ωB97M-V//r²SCAN+rVV10 run on bare bixbyite Y2O3(111), ligand transfer O* + PCl3 → O-PCl2* + Cl*, which hands Cl to a top Y atom (originally bonded to 5 O), 1.94 nm² cell (remark: not checked against measurements) finished: E_ads before reaction (negative = bound) = -0.94 eV
optB88-vdW//rev-vdW-DF2 run on cyclo[CH(SiI3)CHCHCHCH]* on Si/Ti-terminated C54-type TiSi2 (131) (cell axes a < b < c) (remark: the same calculation in rev-vdW-DF2 missed its lab check on binding energies; some starts fell apart, so it may be short-lived) finished: Gibbs adsorption energy within the harmonic approximation at 200 °C and 10 Pa = -0.90 eV, Gibbs adsorption energy within the harmonic approximation at 300 °C and 10 Pa = -0.59 eV, Gibbs adsorption energy within the harmonic approximation at 400 °C and 10 Pa = -0.28 eV
rev-vdW-DF2 run on reaction Ru(hfac)2(CO)2* → Ru(CF3C(O)CC(CF3)O)(hfac)(CO)2* + H* on Ru(0001) precovered with 15.7 Zn per nm², 1.59 nm² cell, hfac: hexafluoroacetylacetonate (remark: this method missed its lab check on clean surfaces' barriers; the barrier may be too high, as the path starts above the reactants' lowest state; the clean surface was searched harder than the layer; it binds differently on the clean surface) finished: ΔΔE_TS (covered − clean, each vs. gas phase) = 4.28 eV
r²SCAN molecular dynamics run on clean (110) face of rutile GeO2, recoil ejection of Ge from the surface, kick along the outward normal to the Ge atom, which has 5 Ge-O bonds to the surface and lies 1.48 Å below the highest atom, 1.07 nm² cell at 0 K, one trajectory after a recoil of 15.68 eV finished: F_restoring on Ge at t = 77.42 fs = 1.86 eV/Å, F_restoring on Ge at t = 95.42 fs = 1.15 eV/Å, F_restoring on Ge at t = 116.42 fs = 0.59 eV/Å
HSE06 run on sinoite (Si2N2O), vanadium substitutional on silicon, charge 0, spin 1/2, about C1 symmetry, nucleus: Si with 1 O at 1.62 Å and 3 N at 1.70 to 1.73 Å, 3.01 Å from the atom with the most spin (remark: the isotropic part lacks core polarization) finished: A_iso(²⁹Si) = -10.3 MHz, axial component b of the ²⁹Si hyperfine tensor (A∥ = a + 2b) = -1.35 MHz
TASK on r²SCAN geometries run on heavily doped InAs (F-43m) with 1.56% substitution of In by Pb ([Pb] = 2.8×10²⁰ cm⁻³), periodic array of neutral dopants, at the undoped r2SCAN+rVV10 lattice, no spin-orbit coupling (remark: not checked against measurements; one dopant per cell can't show mixed charge states; dopant states pin the Fermi level, so the carrier count is an estimate) finished: free-electron-to-donor ratio n/ND = 0.10
rev-vdW-DF2 on r²SCAN+rVV10 geometries run on a-SiBCN containing 8 at.% H (Si28B24N54C8H10 cell), one Xe atom, at one cell's bottleneck, in a ring of 4 Si, 4 B, 2 C and 6 N atoms, centred 1.2 Å from the nearest atom of the undisturbed glass, closest contact Xe to H 2.65 Å (remark: not checked against measurements; the glass is a bond-switching model; bonds of the glass change) finished: percolation barrier for permeation through the glass, measured from the free gas = 3.40 eV, migration energy Em (deepest site to the peak of the lowest-barrier path across the glass) = 3.94 eV
r2SCAN run on amorphous phase of In-Ga-Zn-O with 2:1:3 cation stoichiometry, In atom (bonded to 5 O; 3.53 Å from the defect) at an O vacancy (charge 0; the missing O was bonded to 1 Ga and 2 Zn; nearest metals Ga at 1.4 Å, Zn at 1.5 Å, Zn at 2.1 Å, Zn at 3.1 Å and In at 3.5 Å) (remark: such values missed their lab check, which had only other elements; a learned potential made the glass) finished: ¹¹⁵In quadrupolar coupling constant C_Q = -291 MHz, electric-field-gradient (EFG) asymmetry η = 0.62
rev-vdW-DF2//r²SCAN+rVV10 run on H-passivated Si(100)-(2×1), each dimer atom bonded to one H, reaction Si-H* + Ni(acac)2 → Si-Ni(acac)* + Hacac (ligand exchange on a hydrogen-ended surface), 1.18 nm² cell (remark: not checked against measurements) finished: maximum uphill energy along the full pathway through desorption, from any state to any later one = 1.14 eV
harmonic transition-state theory on r²SCAN+rVV10//rev-vdW-DF2 run on reaction Rh(CH2CHCHCH2)(Cp)* → Rh(CH2CHCCH2)(Cp)* + H* on Rh(111) precovered with 7.6 CO per nm², 1.57 nm² cell (remark: the same calculation in rev-vdW-DF2 missed its lab check on clean surfaces' barriers; the slab's lower magnetic state isn't used; may be too fast, as any rise to the separated fragments isn't counted) finished: log10 of the reactive sticking coefficient at 300 °C, neglecting site blocking by the layer = 0.0
LC-ωPBE-D3(BJ)/SMD//B3LYP-D4 run on NH3-assisted hydrolysis of the Si–N bond in the SiCN cluster model Si(CH3)2(NH2)-NHSiH3 in aqueous solution, 3 further explicit waters, etchant at 1 mol/L, associative path (remark: this method missed its lab check; ωB97M-V's Si-N barriers are far below those from measured etch rates) finished: largest free energy barrier at 25 °C measured from the reactants or any preceding minimum = 83.9 kJ/mol, log10 k (Eyring, per bond, k in s⁻¹, 25 °C, 1 M etchant) = -1.9
transition-state theory on RPBE with r²SCAN+rVV10's prefactor run on isolated Nb adatom at the B-type step (triangular microfacet) on Ir(111) (remark: the same calculation in r2SCAN+rVV10 missed its lab check on barriers; the prefactor is assumed, and may be tenfold off) finished: step-edge exchange rate per path for adatom descent at 25 °C = 90000 s⁻¹, step-edge exchange rate per path for adatom descent at 100 °C = 3e+06 s⁻¹, step-edge exchange rate per path for adatom descent at 250 °C = 1.6e+08 s⁻¹, step-edge exchange rate per path for adatom descent at 400 °C = 1.4e+09 s⁻¹
RPBE on r²SCAN+rVV10 geometries run on zero-bias junction of FE Hf0.5Zr0.5O2(001) (Pca2_1) with O-terminated RuO2(100) on both sides, 8 cation planes thick, ordered alloy, rutile RuO2 strained to fit the film, abrupt single-domain model, polarization counted from cubic fluorite, with 1 O added for each outermost cation at its top interface, polarized away from the top interface (remark: not checked against measurements; an energy is sensitive to spin; the reference film became distorted at an interface; includes any change in the interface's reconstruction) finished: excess-oxygen formation energy at the initially stoichiometric interface (uncorrected, chemical potential set by O2 at 0 K) = 0.94 eV per O added
r2SCAN run on glassy InGaZnO4, In atom (with a share of the trapped electrons; neighbours O at 2.10, 2.17, 2.21 and 2.33 Å; H at 1.93 Å; nearest metal In at 2.98 Å; 1.68 Å from the defect) at an O vacancy holding one H (charge -1; as H on metal; the missing O was bonded to 3 In; nearest metals In at 1.7 Å, In at 1.8 Å, In at 2.2 Å, Zn at 3.1 Å and In at 3.2 Å) (remark: not checked against measurements; a learned potential made the glass; it may ionize in a larger cell; metals trap two of the electrons, and in HSE06 such forms are almost never as stable as charge +1; without the cell's charged background, about 0.2 eV higher per unit of positive charge; with the core hole its sign may differ) finished: initial-state ΔBE(In 1s) vs. the In mean in the defect-free film = 0.00 eV, change in the atom's initial-state In 1s binding energy on introducing the defect = 0.15 eV
RPBE on r²SCAN geometries run on Ge atom occupying an Mo site in amorphous Mo2C, mean over sites (remark: not checked against measurements; a learned potential made the glass; only 1 site gave a value; sites were chosen for an easy hop of the host's atom) finished: ΔE‡ for the hop into a neighboring Mo vacancy = 1.16 eV, vacancy-hop activation energy relative to Mo self-diffusion (migration barrier difference minus binding energy) = 0.37 eV
PW6B95-D3(BJ)//ωB97X-D3(BJ) run on gas-phase reaction MoH2Cp2 + Si(OCH3)(OSiH3)3 → MoH2(CH3O)Cp + Si(OSiH3)3(cyclo[CHCHCHCHCH]), second reactant: a molecular model of a methoxy group; surface modeled: silica (remark: not checked against measurements) finished: enthalpy change from reactants to products at 298 K = 232.6 kJ/mol
HSE06 run on monoclinic HfO2, H_i-Y_Hf complex, charge -1, spin 1/2, about C1 symmetry, nucleus: Hf with 7 O at 2.07 to 2.25 Å, 3.19 Å from the atom with the most spin (remark: hardly checked against measurements for such a metal; this charge is never the stable one; the orbital term is left out, and may be large; the isotropic part lacks core polarization) finished: hafnium-177 hyperfine interaction tensor eigenvalue closest to zero = -6.82 MHz, principal component of A(¹⁷⁷Hf) with the second-largest magnitude = -23.2 MHz, ¹⁷⁷Hf principal hyperfine coupling constant (largest in magnitude) = -25.9 MHz
r²SCAN+rVV10 run on Al3O3N with an amorphous structure, reaction Al-N + H2 → Al-H + H-N of one molecule with one Al-N bond, at one 1.92 Å bond picked for a low transition state, with the attacked Al bonded to 1 O and 3 N, and the leaving N to 4 Al at angles of 101°, 106° and 133° to the bond, in the product (remark: a learned potential made the glass; other bonds change too) finished: r(Al_attacked–N_leaving) = 3.20 Å, Al–H attack distance (target atom to the attacking atom of the molecule) = 1.66 Å, distance d(H–H) between the molecule's attacking atom and the atom being transferred = 3.27 Å, N(leaving)–H(transferred) distance = 1.03 Å
r²SCAN+rVV10 run on Ga-doped m-Hf0.75Zr0.25O2 (P21/c), 12.5 cat% Ga, with 3.12% compensating O vacancies, stress-free, one quasi-random Hf21Zr7Ga4O62 cell finished: β = 98.9 °, cell volume divided by the number of cation sites = 34.24 Å^3
HSE06 on r²SCAN geometries run on amorphous GaZnO_x (Ga/Zn = 5/1), O atom (bonded to 2 Ga and 2 Zn; 2.63 Å from the defect) at an O vacancy with one H 2.4 Å away (charge -1; as H on metal; the missing O was bonded to 2 Ga and 1 Zn; the metals nearest to the vacant site are Ga at 1.5 Å, Zn at 1.7 Å, Ga at 2.1 Å, Ga at 2.6 Å and Ga at 2.9 Å) (remark: such values missed their lab check; a learned potential made the glass; metals trap two of the electrons) finished: ¹⁷O quadrupole coupling C_Q (eQV_zz/h) = -3.68 MHz
PBEsol ΔSCF on r²SCAN+rVV10 geometries run on hydroxylated anatase TiO2(001), with 4.7 terminal OH per nm², C atom (in C5H9N2, which has no bond to the surface; bonded to H, C and N; one of 2 alike) of reacted 1,3-dimethylimidazol-2-ylidene (turned into C5H9N2 (with H from the slab, with no bond to the surface)), coverage 0.78 per nm² (remark: not checked against measurements; the real surface's full reconstruction is left out; other products may be lower) finished: core-level C 1s binding-energy shift (relative to C bonded to H, C and N in gaseous IMe) = 1.41 eV
r²SCAN on r²SCAN+rVV10 geometries run on amorphous Y2Si2O7, one H2 molecule, at one cell's lowest site, centred 2.44 Å from the nearest atom of the undisturbed glass, closest contact H to O 2.24 Å (remark: not checked against measurements; a learned potential made the glass) finished: E(host + dissolved gas) − E(host) − E(free gas) = -0.01 eV
PBEsol ΔSCF on r²SCAN+rVV10 geometries run on OH-terminated m-ZrO2(-111) (4.5 bridging OH nm⁻²), surface Zr atom (bonded to 7 O, and to F of the adsorbate; 1.2 Å below the adsorbate-free surface's top heavy atom) beside intact adsorbed hexafluorobutadiene, coverage 0.75 per nm² (remark: its lab check passed, but had no case like this; less sure for a transition metal in a compound) finished: ΔBE(Zr 3d5/2) vs. the substrate peak = 0.55 eV
ωB97M-V/SMD//B3LYP-D4 run on H3O⁺-assisted cleavage of the Ge–Si bond by HF in water for the Ge(SiH3)2(OH)-SiH3 cluster model of SiGe, 3 further explicit waters, etchant at 1 mol/L, its parts already together, direct path with no adduct (remark: this method missed its lab check; the change with temperature is unreliable; ωB97M-V's barriers for Ge and SiGe are far above those from measured etch rates) finished: largest free energy barrier at 80 °C measured from the reactants or any preceding minimum = 172.8 kJ/mol, log10 of the reaction rate per bond in 1/s from the Eyring equation at 80 °C with the preassociated etchant complex at 1 M = -12.7
optB86b-vdW on r²SCAN geometries run on MoP [#187], vacancy-mediated migration of lanthanum, on Mo's site, paired with a vacancy of Mo (remark: not checked against measurements; a structure wasn't relaxed in its final electronic state) finished: impurity–vacancy binding energy (positive if attractive) = 0.49 eV
r²SCAN+rVV10//rev-vdW-DF2 run on Cl adsorbed on the Si-terminated (112) surface of tetragonal WSi2 with 14.5 preadsorbed O atoms per nm², 1.24 nm² cell (remark: the same calculation in rev-vdW-DF2 missed its lab check on clean surfaces; the surface itself rearranges; the layer rearranges into a higher form than its reference, and a lower one may exist; the layer has a lower arrangement that the search missed; may include a further rebuilding of the surface) finished: energy of adsorption (negative = exothermic) = -4.00 eV, change in E_ads with respect to the pristine surface (positive = less strongly bound) = -0.07 eV
ωB97M-V/SMD//B3LYP-D4 run on transition state 2 of the aqueous-phase Ge(OH)3-OGe(OH)3 + H3PO4 reaction (Ge–O scission, cluster model of GeO2), 6 further explicit waters, etchant at 1 mol/L, associative path; at this point: H transfer finished: WBI of the Ge–O bond to the leaving group = 0.47, IAO net charge q(Ge) of the central atom = 1.74 e, IAO charge q(O) of the leaving atom = -0.85 e
r²SCAN on PBEsol geometries run on NiAl [Pm-3m], randomly placed Zn atoms on Al sites, 25.0 per 100 lattice sites, or 50% of the Al sites finished: DOS at EF = 0.48 states/(eV atom)
PBEsol run on a 4-atom Ta cluster on bare β-Si3N4(0001), lowest form found, unreacted with the surface (remark: the same calculation in r2SCAN+rVV10 missed its lab check; an atom lies within the surface; the intact adatom is only metastable; rests on an intact structure that is metastable against reacting with the surface; a cluster fell apart in this method; the surface is metastable, as it has a lower form) finished: island binding energy per atom with respect to well-separated adatoms (> 0 if bound) = -0.61 eV, E_detach (one atom to an isolated adatom) = -0.26 eV
DD-r²SCAN run on α-Al2O3 [#167], Re_Al, net spin 2 μB at charge 0 and 1 μB at charge -1 finished: mass-weighted displacement ΔQ between charge states 0 and -1 = 1.35 amu^½ Å, largest single-atom relaxation between charge states 0 and -1 = 0.11 Å
PBEsol ΔSCF on r²SCAN+rVV10 geometries run on (100)-oriented Si0.5Ge0.5 in the 2×1 dimer reconstruction with one chemisorbed H at every dimer atom, C atom (in C6H18N3Ti; bonded to 3 H and N; one of 6 alike) of the adsorbed product of the step Si-H* + Ti(NMe2)4 → Si-Ti(NMe2)3* + HNMe2, coverage 0.82 per nm² (remark: its lab check passed, but had no case like this; one random arrangement of the alloy; the product may have lower forms) finished: C 1s binding energy (referenced to the vacuum level of the adsorbate-free surface, calibrated to one measured line) = 290.21 eV
RPBE run on chromium at the coincidence interface of copper (111) with silicon-terminated 3C-SiC(111), one solute atom per 0.72 nm², matched at 13:9 surface cells, rotated by 13.9°, SiC strained by -1.4% and -1.4% (remark: not checked against measurements; an idealized interface, with no sites tried inside the SiC) finished: segregation energy at the most stable site, relative to a substitutional site in bulk Cu (negative = favorable segregation) = -0.48 eV